First-principles data

Crystal & Theory & Remark & Result \\
\hline
K$_{3}$P(10$\bar{1}$0) (P6$_{3}$/mmc)/CdCl$_{2}$(0001) (R$\bar{3}$m) & r2SCAN+rVV10 with HSE06 band edges & - & valence band offset E$_{v}$(K$_{3}$P) − E$_{v}$(CdCl$_{2}$) 4.34 eV; conduction band offset E$_{c}$(K$_{3}$P) − E$_{c}$(CdCl$_{2}$) 0.35 eV \\
film of Pd$_{2}$Ge on SiGe(100) & r2SCAN with HSE06 band edges & - & electron Schottky barrier 0.75 eV; hole Schottky barrier 0.29 eV \\
NbIr(100) (P4/mmm) deposited on Ga$_{2}$AsP(100) (P$\bar{4}$m2) [zincblende (110)] & r2SCAN+rVV10 & this method failed a lab check: work of separation & ideal work of separation (W$_{sep}$) 3.11 J m-2 \\
HfSe$_{2}$ monolayer in contact with Nb(100) & r2SCAN+rVV10 with HSE06 band edges & this method failed a lab check: a barrier's change between two contacts, against spectra & electron Schottky barrier 0.381 eV; hole Schottky barrier 0.756 eV \\
AlCr deposited on a-HfO$_{2}$ & r2SCAN & a learned potential made the glass; this method failed a lab check: effective work function on HfO₂ & effective work function of the metal on the dielectric 3.340 eV \\
film of NiSi$_{2}$ on AlGaN$_{2}$(000$\bar{1}$) & r2SCAN with HSE06 band edges & this method failed its lab check & electron Schottky barrier 1.03 eV; hole Schottky barrier 3.15 eV \\
SiO$_{2}$(100) (I$\bar{4}$2d)/SrV$_{2}$O$_{6}$(001) (Pnma) & r2SCAN+rVV10 with HSE06 band edges & - & valence band offset E$_{v}$(SiO$_{2}$) − E$_{v}$(SrV$_{2}$O$_{6}$) -0.94 eV; conduction band offset E$_{c}$(SiO$_{2}$) − E$_{c}$(SrV$_{2}$O$_{6}$) 2.68 eV \\
monolayer HfS2 on Cd(0001) & r2SCAN+rVV10 with HSE06 band edges & this method failed a lab check: a barrier's change between two contacts, against spectra & electron Schottky barrier 0.234 eV; hole Schottky barrier 1.819 eV \\